Relaxed structures from a DFT study of an O vacancy near the interface of Hf0.5Zr0.5O2/SiO2 on Si(001)

They can include metastable forms and reference structures, such as a clean host or a free molecule. Learned potentials proposed many of the starting structures, and made any amorphous part.

A periodic cell (H4Hf17O129Si122Zr16, charge +2), relaxed in r2SCAN:
288
Lattice="10.8885 0 0 0 10.8885 0 1.0861 -0.355 38.0228" pbc="T T T"
Si 4.152 3.796 0.201
O 8.36 8.146 0.175
Si 9.527 9.276 0.245
Si 1.661 1.807 0.295
Si 2.075 7.058 0.359
Si 4.168 9.401 0.394
Si 7.214 7.046 0.524
Si 7.691 1.859 0.611
Si 9.308 3.676 0.62
Si 2.883 0.105 1.536
Si 0.318 8.166 1.528
Si 5.75 2.747 1.623
Si 3.15 5.453 1.645
Si 8.598 0.036 1.73
Si 0.234 2.816 1.824
Si 8.354 5.445 1.789
Si 5.686 8.264 1.784
Si 4.333 1.378 2.952
Si 1.679 4.196 3.044
Si 9.848 6.832 2.986
Si 1.597 9.581 2.954
Si 6.986 4.122 3.125
Si 4.408 6.813 3.104
Si 7.115 9.621 3.06
Si 9.903 1.339 3.171
Si 5.695 0.055 4.387
Si 8.429 2.733 4.409
Si 3.014 2.761 4.364
Si 0.296 5.517 4.41
Si 2.972 8.214 4.351
Si 8.477 8.198 4.373
Si 0.344 -0.022 4.486
Si 5.712 5.484 4.519
Si 9.81 4.118 5.748
Si 4.349 9.555 5.744
Si 1.687 1.398 5.779
Si 7.054 1.4 5.765
Si 4.325 4.105 5.794
Si 1.631 6.88 5.761
Si 7.126 6.856 5.789
Si 9.809 9.533 5.786
Si 8.424 0.024 7.107
Si 0.28 2.75 7.121
Si 5.709 2.757 7.137
Si 2.971 5.498 7.121
Si 8.464 5.47 7.15
Si 5.724 8.206 7.13
Si 3.022 0.034 7.154
Si 0.27 8.186 7.159
Si 4.381 1.4 8.514
Si 9.778 1.386 8.468
Si 1.622 4.14 8.48
Si 7.067 4.11 8.493
Si 4.354 6.829 8.485
Si 9.804 6.832 8.526
Si 1.634 9.553 8.494
Si 7.086 9.568 8.492
Si 11.112 0 9.832
Si 3.012 2.804 9.834
Si 5.751 0.043 9.871
Si 8.406 2.727 9.857
Si 5.707 5.466 9.865
Si 11.154 5.464 9.883
Si 3.007 8.199 9.86
Si 8.422 8.195 9.878
Si 1.617 1.4 11.073
Si 9.739 4.108 11.196
Si 1.638 6.839 11.217
Si 7.042 6.838 11.226
Si 4.409 9.553 11.198
Si 7.08 1.377 11.288
Si 4.372 4.122 11.272
Si 9.758 9.555 11.266
Si 3.016 0.103 12.417
Si 11.111 2.673 12.447
Si 3.013 5.53 12.613
Si 8.389 5.478 12.594
Si 5.729 8.2 12.646
Si 11.156 8.185 12.589
Si 8.376 -0.025 12.706
Si 5.727 2.744 12.67
Si 1.574 4.062 13.72
Si 1.715 9.618 13.749
Si 4.327 1.328 13.946
Si 9.829 1.339 13.933
Si 9.779 6.831 13.948
Si 7.057 4.137 14.041
Si 4.292 6.939 14.052
Si 7.043 9.501 14.167
Si 2.661 2.533 15.085
Si 10.985 5.198 15.101
Si 0.597 0.19 15.181
Si 8.769 2.977 15.218
Si 3.314 8.788 15.248
Si 5.88 5.78 15.336
Si 5.138 10.42 15.267
Si 8.278 7.862 15.483
O 1.608 1.397 15.609
O 9.892 4.091 15.688
O 7.097 6.777 15.768
H 0.891 5.824 16.179
O 3.074 3.347 16.423
O 8.206 2.201 16.536
O 11.232 10.247 16.568
H 5.423 -0.034 16.663
O 5.125 5.437 16.734
O 2.514 8.653 16.7
O 8.937 8.126 16.964
Si 1.308 9.363 17.557
O 6.486 3.578 17.876
Si 7.864 2.739 18.031
Si 2.595 3.396 17.974
O 10.042 5.93 17.975
O 1.071 3.993 18.078
Si 5.318 4.665 18.138
Si 9.802 7.517 18.212
O 11.243 8.254 18.243
O 9.227 3.498 18.521
O 2.672 1.911 18.58
O 3.832 4.225 18.647
Si 10.508 4.518 18.649
O 1.991 10.27 18.704
O 7.438 1.538 18.996
O 5.938 5.584 19.315
Si 2.067 0.772 19.539
O 9.007 7.739 19.634
O 11.446 1.269 19.897
O 6.635 10.105 19.991
O 10.736 4.786 20.219
Si 7.514 0.569 20.276
O 9.11 0.264 20.448
Si 6.356 5.215 20.838
O 2.93 0.601 20.889
Si 10.377 1.033 21.062
O 7.812 4.583 21.114
Si 9.19 8.014 21.23
Hf 5.977 8.826 21.32
O 5.275 4.165 21.478
O 6.33 6.689 21.536
O 10.372 8.98 21.558
O 7.067 1.23 21.673
O 3.253 5.758 21.718
Zr 9.72 4.489 21.83
O 10.016 2.421 21.899
O 4.132 8.245 21.963
O 7.843 8.601 22.039
O 9.332 6.624 22.112
O 2.833 3.15 22.201
Si 3.881 4.362 22.243
O 1.534 7.681 22.188
O 11.032 0.298 22.356
Si 3.002 7.18 22.425
O 5.395 10.285 22.6
Hf 3.124 1.054 22.802
Zr 0.668 9.23 23.137
O 11.286 4.805 23.184
O 2.558 9.98 23.312
Zr 7.563 6.645 23.363
Hf 6.564 0.869 23.561
O 4.875 1.951 23.604
O 1.577 1.825 23.785
O 3.828 4.579 23.909
O 6.44 5.019 23.886
Hf 10.413 1.564 23.957
O 8.39 1.988 24.037
O 8.838 4.877 23.967
O 3.313 7.184 24.102
O 5.854 7.611 24.114
Hf 1.826 3.833 24.223
Zr 4.42 9.198 24.155
O 11.449 7.831 24.716
Zr 10.402 6.026 24.787
O 8.689 7.46 24.849
O 10.585 10.645 24.775
O 6.227 10.161 24.919
Hf 5.007 5.932 25.047
O 3.694 0.336 25.113
Zr 7.499 3.624 25.079
O 10.956 3.077 25.305
O 1.36 5.472 25.525
O 6.555 1.688 25.585
Zr 4.51 2.225 25.769
O 2.667 3.024 25.975
O 5.561 4.034 26.008
Hf 2.124 7.315 26.058
O 3.68 8.762 26.078
O 6.655 6.291 26.404
O 3.737 6.029 26.594
O 8.593 9.737 26.59
O 9.731 5.982 26.669
Zr 6.802 -0.245 26.798
Hf 8.262 7.58 26.848
Hf 10.499 10.438 26.806
O 1.416 0.784 26.919
O 1.232 9.115 26.916
Zr 2.997 10.479 26.943
O 7.947 3.751 27.004
O 9.886 1.459 27.127
Hf 0.89 2.727 27.204
O 4.663 0.907 27.419
O 6.459 8.821 27.65
Zr 6.438 4.936 27.968
O 1.839 6.856 28.107
O 9.921 7.906 28.111
O 7.23 1.121 28.268
O 10.348 3.91 28.276
Hf 8.824 2.501 28.447
O 2.194 3.752 28.424
O 4.845 3.67 28.551
Zr 3.307 5.463 28.579
O 7.98 6.161 28.641
Hf 9.912 5.854 28.819
O 2.752 9.682 28.924
O 10.578 10.315 28.916
O 5.146 6.423 28.965
Zr 11.688 8.498 29.027
Zr 5.537 1.852 29.281
O 0.877 1.871 29.432
O 7.221 3.435 29.507
Hf 5.693 8.368 29.474
O 5.311 10.48 29.764
O 3.66 1.502 30.01
O 11.022 6.937 30.216
Hf 2.294 2.962 30.322
O 9.21 1.868 30.359
O 2.81 5.065 30.494
O 7.312 8.267 30.466
Zr 10.858 0.483 30.6
Hf 3.48 10.347 30.608
O 9.481 4.669 30.805
O 4.332 8.491 31.024
O 0.965 9.363 30.95
O 5.799 2.405 31.411
Zr 7.852 3.222 31.466
O 1.928 0.89 31.712
O 0.952 3.647 31.811
Si 10.493 4.526 32.042
Si 7.662 8.405 32.03
O 3.512 3.395 32.245
O 6.983 4.915 32.2
Hf 11.12 7.872 32.185
O 9.899 0.008 32.317
O 9.124 7.844 32.279
O 2.319 7.205 32.362
O 7.43 9.936 32.505
Zr 2.45 5.166 32.593
Si 4.8 2.553 32.688
O 11.14 5.823 32.732
O 7.84 1.667 32.761
O 6.454 7.594 32.848
O 3.127 9.872 32.858
Si 8.459 0.208 32.972
Si 2.655 0.512 33.135
O 9.534 3.691 33.144
O 4.649 5.962 33.082
Hf 3.96 7.978 33.056
O 4.156 1.164 33.217
Si 6.29 5.963 33.179
O 5.565 3.217 34.007
O 11.163 8.703 34.01
O 1.742 0.888 34.388
O 8.567 0.056 34.628
O 2.335 5.147 34.564
O 7.059 5.847 34.634
Si 9.516 3.489 34.769
O 3.293 7.612 34.911
O 10.714 2.505 35.238
O 8.05 2.724 35.24
O 9.182 7.508 35.323
Si 6.245 2.85 35.401
Si 10.713 8.127 35.431
O 9.397 4.909 35.466
Si 2.354 6.434 35.545
Si 8.336 6.162 35.601
Si 7.902 1.011 35.692
O 6.286 1.24 35.702
Si 11.701 1.22 35.666
O 11.718 6.928 35.841
O 5.862 3.728 36.675
O 10.831 9.246 36.655
O 1.822 1.273 36.932
O 2.849 5.91 37.002
O 8.557 0.857 37.109
O 7.739 6.149 37.104
H 5.94 9.586 37.209
H 10.846 3.734 37.297
O 3.986 2.436 37.87
O 4.193 7.892 37.936

A periodic cell (H4Hf17O129Si122Zr16, charge +1, net moment 1 μB), relaxed in r2SCAN:
288
Lattice="10.8885 0 0 0 10.8885 0 1.0861 -0.355 38.0228" pbc="T T T"
O 2.979 2.629 0.03
Si 4.166 3.731 0.207
O 8.474 8.12 0.207
Si 2.144 7.024 0.339
Si 9.62 9.273 0.274
Si 4.279 9.336 0.434
Si 1.816 1.579 0.491
Si 9.415 3.547 0.515
Si 7.313 7.016 0.493
Si 7.786 1.742 0.587
Si 0.412 8.135 1.549
Si 5.847 2.691 1.581
Si 3.183 5.39 1.648
Si 8.475 5.35 1.693
Si 3.051 10.869 1.712
Si 0.291 2.713 1.824
Si 5.79 8.184 1.814
Si 8.673 10.867 1.804
Si 4.485 1.336 3.003
Si 1.733 4.114 3.039
Si 9.927 6.755 2.954
Si 1.691 9.483 3.034
Si 7.096 4.057 3.075
Si 4.476 6.734 3.101
Si 7.195 9.547 3.1
Si 9.981 1.28 3.22
Si 5.802 -0.002 4.441
Si 3.097 2.701 4.374
Si 8.502 2.683 4.428
Si 0.361 5.446 4.412
Si 3.062 8.12 4.402
Si 8.566 8.112 4.382
Si 5.806 5.403 4.494
Si 0.427 10.802 4.526
Si 1.771 1.342 5.8
Si 7.147 1.346 5.803
Si 4.41 4.045 5.795
Si 9.88 4.062 5.765
Si 1.701 6.793 5.783
Si 7.196 6.782 5.789
Si 4.428 9.495 5.771
Si 9.885 9.46 5.803
Si 8.51 -0.041 7.133
Si 0.354 2.692 7.138
Si 3.052 5.425 7.14
Si 5.803 8.139 7.145
Si 3.096 -0.026 7.179
Si 5.778 2.697 7.157
Si 8.529 5.409 7.169
Si 0.344 8.116 7.177
Si 4.448 1.345 8.535
Si 9.855 1.328 8.49
Si 1.694 4.078 8.5
Si 7.131 4.053 8.512
Si 4.422 6.772 8.5
Si 9.868 6.774 8.544
Si 1.699 9.493 8.51
Si 7.157 9.508 8.509
Si 0.294 -0.06 9.855
Si 5.818 -0.014 9.886
Si 3.075 2.743 9.859
Si 8.47 2.669 9.873
Si 0.33 5.405 9.898
Si 5.769 5.409 9.885
Si 3.072 8.142 9.876
Si 8.488 8.139 9.898
Si 1.677 1.346 11.1
Si 9.795 4.056 11.211
Si 1.695 6.786 11.23
Si 7.099 6.787 11.243
Si 4.465 9.507 11.211
Si 7.139 1.324 11.305
Si 4.43 4.07 11.293
Si 9.818 9.503 11.287
Si 3.077 0.052 12.442
Si 11.161 2.621 12.463
Si 8.443 5.426 12.608
Si 3.066 5.479 12.629
Si 11.213 8.13 12.606
Si 8.431 -0.076 12.722
Si 5.784 2.692 12.689
Si 5.778 8.153 12.654
Si 1.618 4.017 13.733
Si 1.763 9.571 13.768
Si 4.379 1.287 13.974
Si 9.871 1.298 13.952
Si 9.826 6.784 13.965
Si 7.102 4.095 14.059
Si 4.335 6.905 14.062
Si 7.086 9.454 14.175
Si 2.7 2.492 15.102
Si 11.03 5.151 15.118
Si 0.638 0.145 15.188
Si 8.808 2.935 15.238
Si 5.916 5.745 15.342
Si 3.356 8.75 15.275
Si 5.188 10.373 15.287
Si 8.316 7.821 15.486
O 1.656 1.345 15.616
O 9.939 4.043 15.704
O 7.141 6.73 15.783
H 0.937 5.777 16.195
O 3.077 3.32 16.439
O 8.234 2.169 16.555
O 11.263 10.206 16.574
H 5.486 -0.089 16.683
O 5.122 5.425 16.724
O 2.555 8.63 16.728
O 8.971 8.115 16.959
Si 1.337 9.336 17.578
O 6.507 3.591 17.84
Si 7.868 2.733 18.038
Si 2.598 3.377 17.991
O 10.047 5.914 17.97
O 1.078 3.983 18.102
Si 5.323 4.657 18.132
Si 9.818 7.503 18.218
O 11.27 8.221 18.252
O 9.231 3.487 18.532
O 2.665 1.894 18.596
O 3.843 4.205 18.647
Si 10.511 4.511 18.668
O 1.996 10.256 18.725
O 7.396 1.554 19.006
O 5.933 5.582 19.304
Si 2.051 0.762 19.562
O 9.008 7.743 19.623
O 11.421 1.255 19.89
O 6.592 10.12 19.994
O 10.72 4.798 20.232
Si 7.478 0.578 20.285
O 9.077 0.281 20.435
Si 6.321 5.235 20.842
O 2.901 0.605 20.916
Si 10.344 1.047 21.058
O 7.774 4.599 21.117
Si 9.161 8.034 21.222
Hf 5.928 8.855 21.341
O 5.226 4.195 21.471
O 6.29 6.717 21.518
O 10.338 9.006 21.55
O 7.037 1.24 21.679
O 3.206 5.786 21.713
Zr 9.682 4.509 21.841
O 9.979 2.442 21.879
O 4.076 8.274 21.933
O 7.811 8.622 22.021
O 9.296 6.645 22.1
O 2.79 3.17 22.196
Si 3.832 4.388 22.241
O 1.483 7.702 22.194
O 10.991 0.322 22.357
Si 2.955 7.21 22.421
O 5.337 10.324 22.605
Hf 3.086 1.081 22.832
Zr 11.508 9.256 23.147
O 11.243 4.832 23.183
O 2.509 10 23.322
Zr 7.524 6.681 23.356
Hf 6.516 0.904 23.572
O 4.836 1.995 23.606
O 1.526 1.856 23.786
O 3.774 4.613 23.902
O 6.394 5.059 23.86
Hf 10.362 1.59 23.958
O 8.341 2.029 24.025
O 8.794 4.913 23.956
O 3.274 7.222 24.097
O 5.81 7.658 24.08
Hf 1.778 3.861 24.233
Zr 4.368 9.239 24.169
O 11.408 7.862 24.722
O 10.517 -0.219 24.762
Zr 10.357 6.06 24.79
O 8.651 7.505 24.827
O 6.177 10.199 24.918
Hf 4.959 5.971 25.028
O 3.646 0.381 25.1
Zr 7.451 3.664 25.072
O 10.898 3.11 25.297
O 1.315 5.505 25.53
O 6.51 1.723 25.587
Zr 4.459 2.264 25.785
O 2.615 3.054 25.976
O 5.515 4.073 25.971
Hf 2.085 7.347 26.073
O 3.628 8.807 26.085
O 6.61 6.324 26.361
O 3.702 6.061 26.587
O 8.528 9.776 26.587
O 9.662 6.009 26.65
Zr 6.742 -0.199 26.805
Hf 8.208 7.621 26.83
Hf 10.437 10.479 26.808
O 1.346 0.821 26.877
O 1.179 9.15 26.913
O 7.891 3.791 26.995
Zr 2.92 10.515 26.962
O 9.809 1.499 27.122
Hf 0.814 2.759 27.211
O 4.611 0.934 27.411
O 6.381 8.847 27.607
Zr 6.377 4.973 27.938
O 1.83 6.915 28.121
O 9.867 7.932 28.087
O 7.166 1.174 28.262
O 10.277 3.954 28.255
O 2.109 3.808 28.412
Hf 8.762 2.547 28.467
O 4.778 3.692 28.472
Zr 3.261 5.49 28.596
O 7.896 6.233 28.607
Hf 9.826 5.886 28.822
O 2.645 9.809 28.949
O 10.497 10.344 28.884
O 5.119 6.438 28.955
Zr 11.613 8.533 29.032
Zr 5.47 1.917 29.267
O 11.659 1.895 29.381
Hf 5.693 8.386 29.449
O 7.131 3.478 29.496
O 5.301 10.523 29.736
O 3.576 1.551 29.969
O 10.952 6.944 30.197
Hf 2.18 2.974 30.297
O 9.118 1.931 30.374
O 7.361 8.425 30.375
O 2.823 5.035 30.501
Zr 10.75 0.494 30.599
Hf 3.512 10.405 30.61
O 9.363 4.753 30.728
O 4.26 8.497 30.91
O 11.663 9.364 30.936
O 5.691 2.513 31.415
Zr 7.733 3.251 31.498
O 11.7 3.713 31.718
O 1.694 0.898 31.752
Si 10.358 4.592 31.978
Si 7.58 8.484 31.973
O 9.736 -0.024 32.232
O 6.947 4.996 32.217
Hf 11.015 7.893 32.193
O 3.287 3.278 32.251
O 2.232 7.141 32.274
O 9.011 7.874 32.318
O 7.292 9.973 32.526
Si 4.601 2.435 32.633
Zr 2.315 5.12 32.593
O 6.272 7.648 32.59
O 4.079 0.888 32.694
O 11.026 5.85 32.72
O 2.905 9.732 32.717
O 7.747 1.687 32.795
Hf 3.875 7.922 32.949
Si 8.357 0.215 33.007
O 9.398 3.747 33.035
Si 2.533 0.384 33.058
O 4.595 5.934 33.083
Si 6.232 6.072 33.144
O 11.184 8.741 34.008
O 4.994 2.818 34.158
O 8.588 -0.027 34.612
O 2.053 0.685 34.559
O 7.268 3.791 34.604
Si 8.874 3.758 34.598
O 2.25 5.153 34.553
O 6.983 6.349 34.582
O 3.251 7.595 34.829
Si 6.1 2.953 35.321
O 9.315 5.147 35.259
O 9.291 2.416 35.376
O 9.178 7.732 35.404
Si 2.323 6.448 35.518
Si 8.287 6.397 35.543
Si 10.741 8.211 35.452
Si 8.333 1.115 35.698
O 6.753 1.535 35.748
Si 2.57 -0.213 35.891
O 11.704 6.971 35.852
O 5.625 3.731 36.666
O 10.945 9.296 36.703
O 2.861 5.94 36.97
O 2.131 0.764 37.139
O 7.754 6.241 37.075
O 8.704 0.608 37.169
H 10.966 3.521 37.168
H 6.026 9.583 37.27
O 4.303 7.834 37.965

A periodic cell (H4Hf17O129Si122Zr16), relaxed in r2SCAN:
288
Lattice="10.8885 0 0 0 10.8885 0 1.0861 -0.355 38.0228" pbc="T T T"
O 2.98 2.627 0.011
Si 4.166 3.73 0.22
O 8.475 8.117 0.182
Si 9.62 9.273 0.287
Si 2.141 7.027 0.357
Si 4.276 9.333 0.447
Si 1.821 1.582 0.5
Si 9.412 3.545 0.529
Si 7.315 7.019 0.503
Si 7.783 1.744 0.602
Si 5.843 2.692 1.582
Si 3.183 5.39 1.648
Si 0.409 8.137 1.551
Si 8.472 5.353 1.695
Si 3.05 10.87 1.714
Si 0.295 2.712 1.826
Si 5.791 8.184 1.816
Si 8.672 10.867 1.806
Si 4.483 1.337 3.011
Si 1.732 4.116 3.048
Si 9.925 6.757 2.963
Si 1.69 9.485 3.042
Si 7.096 4.058 3.081
Si 4.477 6.733 3.108
Si 7.194 9.549 3.11
Si 9.983 1.279 3.225
Si 5.8 -0.001 4.442
Si 3.096 2.703 4.373
Si 8.503 2.682 4.424
Si 0.362 5.449 4.412
Si 3.062 8.12 4.399
Si 8.564 8.115 4.382
Si 5.807 5.404 4.495
Si 0.428 10.804 4.528
Si 1.773 1.344 5.804
Si 7.148 1.349 5.805
Si 4.409 4.047 5.799
Si 9.879 4.063 5.767
Si 1.701 6.796 5.787
Si 7.197 6.784 5.795
Si 4.427 9.495 5.775
Si 9.884 9.462 5.808
Si 8.51 -0.037 7.129
Si 0.355 2.695 7.133
Si 3.051 5.429 7.136
Si 5.802 8.142 7.141
Si 3.096 -0.024 7.176
Si 5.778 2.7 7.152
Si 8.53 5.41 7.165
Si 0.345 8.119 7.174
Si 4.45 1.347 8.536
Si 9.856 1.33 8.49
Si 1.694 4.08 8.499
Si 7.131 4.054 8.512
Si 4.422 6.774 8.502
Si 9.87 6.775 8.545
Si 1.699 9.495 8.512
Si 7.158 9.512 8.509
Si 0.295 -0.056 9.849
Si 5.819 -0.012 9.879
Si 3.076 2.745 9.851
Si 8.471 2.672 9.864
Si 0.331 5.407 9.892
Si 5.77 5.411 9.877
Si 3.073 8.145 9.87
Si 8.489 8.143 9.89
Si 1.678 1.35 11.098
Si 9.796 4.056 11.209
Si 1.696 6.787 11.23
Si 7.101 6.789 11.239
Si 4.465 9.511 11.21
Si 7.142 1.327 11.301
Si 4.431 4.072 11.29
Si 9.82 9.505 11.285
Si 3.078 0.056 12.43
Si 11.161 2.624 12.452
Si 8.445 5.431 12.594
Si 3.068 5.48 12.622
Si 11.216 8.134 12.598
Si 5.779 8.154 12.642
Si 8.434 -0.072 12.714
Si 5.785 2.694 12.678
Si 1.621 4.015 13.731
Si 1.764 9.578 13.765
Si 4.38 1.289 13.967
Si 9.872 1.304 13.951
Si 9.827 6.787 13.96
Si 7.105 4.1 14.05
Si 4.341 6.904 14.06
Si 7.087 9.456 14.168
Si 2.704 2.488 15.09
Si 11.029 5.153 15.103
Si 0.639 0.151 15.176
Si 8.809 2.946 15.221
Si 5.923 5.747 15.326
Si 3.359 8.751 15.259
Si 5.187 10.372 15.274
Si 8.313 7.824 15.471
O 1.66 1.346 15.626
O 9.939 4.05 15.712
O 7.142 6.732 15.792
H 0.933 5.778 16.185
O 3.085 3.314 16.437
O 8.23 2.183 16.547
O 11.262 10.215 16.572
H 5.477 -0.094 16.674
O 5.137 5.412 16.718
O 2.559 8.634 16.724
O 8.969 8.117 16.955
Si 1.339 9.34 17.561
O 6.497 3.573 17.881
Si 7.872 2.729 18.029
Si 2.6 3.378 17.98
O 10.049 5.919 17.98
O 1.078 3.98 18.102
Si 5.321 4.655 18.126
Si 9.821 7.51 18.206
O 11.272 8.229 18.25
O 9.229 3.488 18.54
O 2.668 1.901 18.606
O 3.838 4.213 18.647
Si 10.511 4.509 18.657
O 1.994 10.255 18.723
O 7.428 1.533 18.995
O 5.926 5.585 19.305
Si 2.049 0.761 19.553
O 9.015 7.749 19.622
O 11.418 1.254 19.89
O 6.596 10.116 19.998
O 10.721 4.789 20.229
Si 7.484 0.575 20.283
O 9.078 0.267 20.463
Si 6.316 5.231 20.837
O 2.894 0.604 20.915
Si 10.35 1.042 21.062
O 7.77 4.6 21.126
Si 9.163 8.03 21.219
Hf 5.929 8.847 21.333
O 5.223 4.19 21.473
O 6.282 6.71 21.522
O 10.331 9.005 21.57
O 7.03 1.245 21.672
O 3.204 5.785 21.717
Zr 9.684 4.506 21.83
O 9.982 2.436 21.887
O 4.076 8.272 21.94
O 7.808 8.611 22.019
O 9.298 6.64 22.099
O 2.784 3.17 22.2
Si 3.83 4.385 22.241
O 1.482 7.7 22.199
O 11.008 0.323 22.36
Si 2.955 7.208 22.424
O 5.346 10.314 22.604
Hf 3.079 1.078 22.826
O 11.241 4.828 23.185
Zr 11.51 9.255 23.152
Zr 7.524 6.672 23.35
O 2.513 9.997 23.326
Hf 6.515 0.902 23.564
O 4.832 1.988 23.601
O 1.528 1.855 23.794
O 3.774 4.609 23.904
O 6.392 5.052 23.863
Hf 10.364 1.59 23.958
O 8.341 2.024 24.026
O 8.792 4.909 23.96
O 3.274 7.219 24.1
O 5.81 7.651 24.085
Hf 1.777 3.861 24.236
Zr 4.372 9.236 24.168
O 11.406 7.86 24.727
O 10.515 -0.22 24.763
Zr 10.355 6.058 24.789
O 8.647 7.5 24.826
O 6.178 10.198 24.917
Hf 4.959 5.967 25.032
O 3.646 0.378 25.104
Zr 7.45 3.66 25.073
O 10.898 3.108 25.3
O 1.313 5.504 25.531
O 6.508 1.721 25.583
Zr 4.457 2.259 25.782
O 2.616 3.053 25.98
O 5.514 4.069 25.976
Hf 2.086 7.345 26.076
O 3.628 8.805 26.086
O 6.608 6.322 26.365
O 3.701 6.059 26.588
O 8.527 9.774 26.587
O 9.662 6.009 26.65
Zr 6.741 -0.199 26.805
Hf 8.207 7.619 26.83
Hf 10.436 10.476 26.812
O 1.347 0.818 26.877
O 1.18 9.149 26.915
O 7.891 3.79 26.996
Zr 2.921 10.512 26.966
O 9.809 1.497 27.125
Hf 0.816 2.757 27.216
O 4.613 0.934 27.411
O 6.378 8.85 27.608
Zr 6.378 4.971 27.942
O 1.834 6.916 28.122
O 9.867 7.932 28.086
O 7.166 1.174 28.261
O 10.278 3.954 28.254
O 2.109 3.809 28.414
Hf 8.762 2.546 28.471
O 4.778 3.696 28.48
Zr 3.263 5.49 28.603
O 7.897 6.233 28.608
Hf 9.827 5.886 28.824
O 10.497 10.343 28.886
O 5.12 6.441 28.956
Zr 11.614 8.531 29.036
O 2.646 9.811 28.952
Zr 5.471 1.916 29.272
O 11.661 1.896 29.379
O 7.132 3.477 29.498
Hf 5.69 8.39 29.453
O 5.302 10.529 29.74
O 3.574 1.554 29.965
O 10.955 6.941 30.194
Hf 2.18 2.976 30.301
O 9.123 1.932 30.373
O 7.359 8.429 30.376
O 2.822 5.035 30.502
Zr 10.752 0.494 30.602
Hf 3.511 10.408 30.618
O 9.366 4.754 30.725
O 4.258 8.501 30.91
O 11.661 9.362 30.938
O 5.688 2.515 31.416
Zr 7.731 3.254 31.505
O 1.696 0.895 31.749
O 11.699 3.712 31.72
Si 10.358 4.593 31.979
Si 7.58 8.482 31.975
O 9.736 -0.025 32.229
O 6.945 5.001 32.209
Hf 11.018 7.895 32.206
O 3.287 3.277 32.251
O 2.233 7.141 32.275
O 9.012 7.871 32.309
O 7.295 9.971 32.529
Si 4.6 2.434 32.638
Zr 2.317 5.121 32.605
O 6.271 7.648 32.589
O 4.077 0.887 32.688
O 11.028 5.85 32.719
O 2.903 9.733 32.715
O 7.747 1.682 32.783
Si 8.359 0.214 33.012
O 9.393 3.751 33.032
Hf 3.874 7.922 32.961
Si 2.531 0.384 33.063
O 4.595 5.933 33.08
Si 6.232 6.072 33.147
O 11.178 8.745 34.008
O 4.992 2.815 34.16
O 8.593 -0.022 34.613
O 2.047 0.691 34.557
O 7.262 3.787 34.591
Si 8.868 3.761 34.6
O 2.253 5.153 34.556
O 6.983 6.349 34.581
O 3.249 7.589 34.826
Si 6.098 2.954 35.329
O 9.31 5.151 35.254
O 9.289 2.416 35.367
O 9.175 7.735 35.389
Si 2.321 6.447 35.532
Si 10.737 8.217 35.461
Si 8.284 6.402 35.553
Si 8.336 1.116 35.707
O 6.755 1.532 35.736
O 11.698 6.968 35.835
Si 2.553 -0.217 35.899
O 5.631 3.731 36.67
O 10.949 9.297 36.704
O 2.857 5.945 36.977
O 2.137 0.765 37.139
O 7.753 6.244 37.077
O 8.709 0.613 37.172
H 10.954 3.509 37.175
H 6.022 9.579 37.279
O 4.299 7.835 37.961
